DFT results

Rb3Ac2BiS6 [C2/m], Ac on Rb's site, site 4g at 0 0.33 0
functional: r²SCAN+rVV10 with HSE06 band edges
remark: further charges may be stable
ZPL energy for hole capture by the +1 charge state: 2.39 eV
Franck–Condon shift for hole capture at charge +1: 0.97 eV
avg. phonon energy (h⁺ capture at q = +1): 19 meV
Huang–Rhys factor (lower bound) for hole capture in the +1 charge state: 49.9
classical activation barrier to radiationless hole capture at a centre of charge +1: 0.53 eV
E_em (radiative h⁺ capture, initial charge +1): 1.43 eV